Calculated properties

Pm-3m NiAl(110) on R-3c GaF3(10-14); r²SCAN+rVV10 with HSE06 band edges (remark: this method failed a lab check: a barrier's change between two metals on one substrate); n-type Schottky barrier height: 1.67 eV; p-type Schottky barrier height: 6.10 eV
PdCoO$_2$(0001)/Ba$_3$Nb$_2$O$_8$(0001) interface; r²SCAN+rVV10 with HSE06 band edges (remark: this method failed a lab check: a barrier's change between two metals on one substrate); n-type Schottky barrier height: 1.69 eV; p-type Schottky barrier height: 4.50 eV
interface between TaSi$_2$ and CdSe(000-1); r²SCAN with HSE06 band edges (remark: this method failed a lab check: a barrier's change between two contacts on one III–V crystal; this method failed a lab check: a barrier's change between two nitrides or other such compounds on Si or Ge); n-type Schottky barrier height: -0.113 eV; p-type Schottky barrier height: 1.53 eV
P63/mmc Ru(10-11) on C2/c ZnSiO3(110), fit 3; r²SCAN+rVV10 with HSE06 band edges (remark: this method failed a lab check: a barrier's change between two metals on one substrate); n-type Schottky barrier height: 2.34 eV; p-type Schottky barrier height: 3.21 eV
Au(111)/AlPO$_4$(0001) interface; r²SCAN+rVV10 with HSE06 band edges (remark: this method failed a lab check: a barrier's change between two metals on one substrate); n-type Schottky barrier height: 3.97 eV; p-type Schottky barrier height: 3.87 eV
Fe(110)/AlGaAs$_2$(112) [zincblende (110)] interface, lattice match 2; r²SCAN+rVV10 with HSE06 band edges (remark: this method failed a lab check: a barrier's change between two metals on one substrate); n-type Schottky barrier height: 0.743 eV; p-type Schottky barrier height: 1.01 eV
interface between Zr$_5$Si$_3$ and InGaAs$_2$(001); r²SCAN with HSE06 band edges (remark: this method failed a lab check: a barrier's change between two contacts on one III–V crystal; this method failed a lab check: a barrier's change between two nitrides or other such compounds on Si or Ge); n-type Schottky barrier height: -0.156 eV; p-type Schottky barrier height: 0.675 eV
Al(100)/SrMoO$_4$(001) interface; r²SCAN+rVV10 with HSE06 band edges (remark: this method failed a lab check: a barrier's change between two metals on one substrate); n-type Schottky barrier height: 0.450 eV; p-type Schottky barrier height: 4.73 eV
interface between Sc$_3$Si$_5$ and In$_2$AsP(001); r²SCAN with HSE06 band edges (remark: this method failed a lab check: a barrier's change between two contacts on one III–V crystal; this method failed a lab check: a barrier's change between two nitrides or other such compounds on Si or Ge); n-type Schottky barrier height: -0.196 eV; p-type Schottky barrier height: 0.947 eV
Cu(100)/NiF$_2$(100) interface; r²SCAN+rVV10 with HSE06 band edges (remark: this method failed a lab check: a barrier's change between two metals on one substrate); n-type Schottky barrier height: 2.43 eV; p-type Schottky barrier height: 3.56 eV
Ta on InP(110); r²SCAN with HSE06 band edges (remark: this method failed a lab check: a barrier's change between two contacts on one III–V crystal; this method failed a lab check: a barrier's change between two nitrides or other such compounds on Si or Ge); n-type Schottky barrier height: 0.509 eV; p-type Schottky barrier height: 0.827 eV
interface between Eu and CdSe(10-10); r²SCAN with HSE06 band edges (remark: this method failed a lab check: a barrier's change between two contacts on one III–V crystal; this method failed a lab check: a barrier's change between two nitrides or other such compounds on Si or Ge); n-type Schottky barrier height: -0.724 eV; p-type Schottky barrier height: 2.14 eV
Ni(001)/BaSO$_4$(001) interface; r²SCAN+rVV10 with HSE06 band edges; n-type Schottky barrier height: 3.86 eV
PtCoO$_2$(11-20)/SrAgP(10-10) interface, lattice match 2; r²SCAN+rVV10 with HSE06 band edges (remark: this method failed a lab check: a barrier's change between two metals on one substrate); n-type Schottky barrier height: 1.28 eV; p-type Schottky barrier height: -0.340 eV
Ta$_3$Al$_2$C(110)/cubic BN(110) interface; r²SCAN+rVV10 with HSE06 band edges (remark: this method failed a lab check: a barrier's change between two metals on one substrate); n-type Schottky barrier height: 2.86 eV; p-type Schottky barrier height: 2.93 eV
I4/mmm TiAl3(001) on F-43m GaAs(110); r²SCAN+rVV10 with HSE06 band edges (remark: this method failed a lab check: a barrier's change between two metals on one substrate); n-type Schottky barrier height: 0.660 eV; p-type Schottky barrier height: 0.646 eV